Calculated properties

CuAl3P2Se2 [P-4m2]; vdW-DF-cx; mean electron effective mass: 0.40 electron masses
YAg₂Si₂ [No. 139]; PET-OMAD-S (machine-learned potential) (remark: without LO-TO splitting); highest zone-center phonon frequency: 497 cm⁻¹
Sn₃Pt₂Te₁₀ [No. 164]; LDA; density of states within about 0.4 eV of the Fermi level: 0.432 states/eV per atom
H₄MnO₂Cl₂ [No. 12], uniaxial ε_[001] = +3%, ε⊥ = 0; r²SCAN (remark: not the ground state); largest spin moment on one atom: 4.562 μB; energy relative to the unstrained cell: 1.192 meV/atom; uniaxial stress, positive in tension: 1.374 GPa
KZn₄As₃ [No. 123]; r²SCAN; computed band gap: 0.38 eV
RbKCu₂C₄ [No. 115], external pressure of 4 GPa; HSE; mean electron effective mass: 0.35 electron masses
hexagonal Fe₃Ge, moments alternating up-down-up-down; GGA-PBEsol (remark: doubtful); density of states within about 0.4 eV of the Fermi level: 1.353 states/eV per atom; energy relative to the parallel start: 119.1 meV per Fe atom
NbSi₂C₃ [No. 156], external pressure of 9 GPa; LDA; computed band gap: 0.00 eV
BeAs₂ [No. 15], (001)-plane biaxial strain: +1.6%; GGA-PBEsol (remark: doubtful: the gap is so narrow that the bands may be inverted); mean electron effective mass: 0.09 electron masses
Gd₂CN₂O₂ [No. 164], at the lattice parameters of Ho₂CN₂O₂; rVV10+U+SOC; largest spin moment on one atom: 6.787 μB; largest orbital moment on one atom, in size: 0.007 μB
RuCo2NiAl4 [P4/mmm]; GGA-PBEsol; net magnetic moment: 0.00 μB per atom
Ir2Rh4Al3Cd3 [Pmmm]; LDA; density of states within about 0.4 eV of the Fermi level: 0.430 states/eV per atom
Ta₂B (ditantalum boride) [No. 140], uniaxial strain ∥ [100]: -1.5%; vdW-DF-cx; density of states within about 0.2 eV of the Fermi level: 0.468 states/eV per atom
Cd₃Hg₂S₅ [No. 44]; TASK; computed smallest direct gap: 1.435 eV
Ti7Ni6 [R-3m]; GGA-PBEsol; formation energy: -0.39 eV per atom
GaAl₂P₃ [No. 156]; GGA-PBEsol (remark: without LO-TO splitting); highest zone-center phonon frequency: 441 cm⁻¹